Within r2SCAN and r2SCAN+rVV10, Se2S [P21] (remark: signs depend on the cell's orientation) is found to have an ionic Pockels tensor component r22^ion of 3.78 pm/V, an ionic Pockels tensor component r63^ion of 1.12 pm/V, an ionic Pockels tensor component r41^ion of -0.10 pm/V, an ionic Pockels tensor component r52^ion of 0.09 pm/V, an ionic Pockels tensor component r43^ion of 0.71 pm/V and an ionic Pockels tensor component r61^ion of 0.21 pm/V.
manganese germanium nitride [Pna21] (T = 600 K) was studied in r²SCAN, where its size of cubic forces relative to harmonic forces in per cent for classical thermal motion equals 22, its Γ_4ph as a percentage of Γ_total for heat-carrying phonons equals 11 and its percentage of lattice thermal conductivity from wave-like tunnelling equals 2.
Within r2SCAN+rVV10 and r2SCAN, ordered Bi2Te1.5S1.5 [R3m] is found to have a maximum longitudinal piezoelectric stress coefficient of 0.48 C/m2, a maximum longitudinal piezoelectric strain coefficient of 15.8 pC/N, a max. shear d coefficient of 29.7 pC/N, a magnitude of the hydrostatic piezoelectric strain constant of 9.6 pC/N, an effective g33 along the optimum direction of 74.2 mV m/N and a square of the maximum thickness-mode electromechanical coupling factor of 2.4 %.
Within r²SCAN, rhombohedral calcium uranate (T = 600 K) is found to have a single-grain lattice thermal conductivity κl (a axis, 100 nm grain) of 4.7 W/mK, an intragrain lattice thermal conductivity along b for a grain size of 100 nm of 4.7 W/mK and a lattice thermal conductivity along the c axis within a single 100 nm grain of 3.6 W/mK.